formula	space group	case	theory	κL along the highest-κL direction (BTE, MLIP, 300 K) [W m-1 K-1]	MLIP-BTE phonon thermal conductivity at 300 K, minimised over all directions [W m-1 K-1]	κL anisotropy (max/min) at 300 K from the phonon BTE with an ML potential	κL,avg (300 K, isotopically pure, BTE, MLIP) [W m-1 K-1]	mean relative phonon linewidth at 300 K (BTE, machine-learning potential) [%]	phonon mean free path at 50% cumulative lattice thermal conductivity at 300 K (BTE, machine-learning potential) [nm]
anhydrous magnesium chloride (MgCl2)	P42/mnm, tetragonal	temperature: 300	PET-MAD	4.97	3.22	1.54	3.89	3.1	7.3
Cu3NbSe3S	R3m, rhombohedral	temperature: 300	PET-OMAD	5.63	5.19	1.08	5.44	1.9	66.4